Computed values

With r2SCAN, we obtain for Cu<sub>2</sub>O with Li impurities at 10^16.1 cm⁻³, grown at 1100 °C under conditions corresponding to 1 on a scale from anion-poor (0) to anion-rich (1) an acceptor ionisation energy of 0.145 eV and a log₁₀ of the solubility C<sub>sol</sub> in cm⁻³ of 21.00.